Calculated properties

Task: estimate the DFT (r2SCAN) result for Ba2ZnTcO6 (Fm-3m).
Answer: calculated whole band gap of the insulating spin 2.08 eV

Q: What does r2SCAN+U give for trigonal Ba3CrNb2O9 (No. 164)?
A: The calculated whole band gap of the insulating spin is 2.83 eV.

Task: estimate the DFT (r2SCAN) result for cubic VCrMnSi (No. 216).
Answer: calculated whole band gap of the insulating spin 0.85 eV

Q: What does r2SCAN+U give for triclinic LiLa4Mn3O12 (No. 2)?
A: The calculated whole band gap of the insulating spin is 3.16 eV.

Q: What does DFT (r2SCAN) give for tetragonal Ce2VZnAs2O2 (No. 115)?
A: The calculated whole band gap of the insulating spin is 1.91 eV.

Q: What does DFT (r2SCAN) give for monoclinic Ca2ScIrO6 (No. 12)?
A: The calculated whole band gap of the insulating spin is 2.96 eV.

Q: What does r2SCAN+U+rVV10 give for rhombohedral Tl2AgMnBr6 (No. 148)?
A: The calculated whole band gap of the insulating spin is 3.42 eV.

Task: estimate the DFT (r2SCAN) result for EuAl3AmO7 (Cmm2).
Answer: calculated whole band gap of the insulating spin 5.04 eV

Task: estimate the r2SCAN+rVV10 result for hexagonal Rb6MnP4 (No. 186).
Answer: calculated whole band gap of the insulating spin 0.91 eV

Q: What does r2SCAN+rVV10 give for monoclinic ScCr2Te4 (No. 12)?
A: The calculated whole band gap of the insulating spin is 0.53 eV.

Q: What does r2SCAN+U give for monoclinic La2NiRhO6 (No. 12)?
A: The calculated whole band gap of the insulating spin is 2.07 eV.

Q: What does DFT (r2SCAN) give for orthorhombic Rb2AcF6 (No. 71)?
A: The calculated whole band gap of the insulating spin is 7.57 eV.

Task: estimate the r2SCAN+U result for monoclinic YbV(AsO4)2 (No. 12).
Answer: calculated whole band gap of the insulating spin 3.95 eV

Task: estimate the r2SCAN+rVV10 result for cubic CaEuAuBi (No. 216).
Answer: calculated whole band gap of the insulating spin 0.52 eV

Task: estimate the r2SCAN+rVV10 result for rhombohedral PaHI2 (No. 160).
Answer: calculated whole band gap of the insulating spin 3.56 eV

Task: estimate the DFT (r2SCAN) result for monoclinic Ca2LaRhO6 (No. 14).
Answer: calculated whole band gap of the insulating spin 2.73 eV

Q: What does DFT (r2SCAN) give for monoclinic Ag4Zn2F9 (No. 15)?
A: The calculated whole band gap of the insulating spin is 1.99 eV.

Task: estimate the r2SCAN+rVV10 result for ReBr2Cl3 (P-1).
Answer: calculated whole band gap of the insulating spin 1.82 eV

Q: What does r2SCAN+U+rVV10 give for cubic Li4MnBr6F (No. 216)?
A: The calculated whole band gap of the insulating spin is 3.78 eV.

Task: estimate the DFT (r2SCAN) result for monoclinic Rb2Tl2RhO6 (No. 12).
Answer: calculated whole band gap of the insulating spin 1.52 eV

Task: estimate the r2SCAN+U result for perovskite CaFeO3 (No. 62).
Answer: calculated whole band gap of the insulating spin 1.68 eV

Q: What does r2SCAN+rVV10 give for CsRbReS4 (P21/m)?
A: The calculated whole band gap of the insulating spin is 2.03 eV.

Task: estimate the r2SCAN+rVV10 result for Ag2MnGaSe4 (I-4).
Answer: calculated whole band gap of the insulating spin 2.03 eV

Q: What does DFT (r2SCAN) give for monoclinic Sr4AlIrO8 (No. 14)?
A: The calculated whole band gap of the insulating spin is 2.83 eV.

Q: What does r2SCAN+U give for orthorhombic CuCr2WO8 (No. 65)?
A: The calculated whole band gap of the insulating spin is 2.70 eV.

Q: What does DFT (r2SCAN) give for monoclinic Na3Cr2PaS6 (No. 12)?
A: The calculated whole band gap of the insulating spin is 2.96 eV.

Q: What does r2SCAN+rVV10 give for rhombohedral Eu2AsI (No. 166)?
A: The calculated whole band gap of the insulating spin is 1.67 eV.

Task: estimate the DFT (r2SCAN) result for CoMnTe (F-43m).
Answer: calculated whole band gap of the insulating spin 1.23 eV

Q: What does r2SCAN+U give for triclinic V5P6O24Te (No. 1)?
A: The calculated whole band gap of the insulating spin is 1.65 eV.

Q: What does r2SCAN+U+rVV10 give for tetragonal In2CrBr4 (No. 139)?
A: The calculated whole band gap of the insulating spin is 2.93 eV.

Task: estimate the DFT (r2SCAN) result for triclinic AgCuPd2F8 (No. 2).
Answer: calculated whole band gap of the insulating spin 0.89 eV

Q: What does DFT (r2SCAN) give for monoclinic Sr2PdScO6 (No. 14)?
A: The calculated whole band gap of the insulating spin is 2.10 eV.